Calculated properties

| formula | system | functional | shortest distance from the molecule's Al to the surface's Cu [Å] | elongation of the molecule's most stretched Al-C bond on adsorption [%] | net Bader charge of the adsorbed molecule [e] |
|---|---|---|---|---|---|
| pristine Cu(111) | triisobutylaluminium adsorbed, A = 1.48 nm² per cell | r²SCAN+rVV10 | 2.73 | 3 | 0.01 |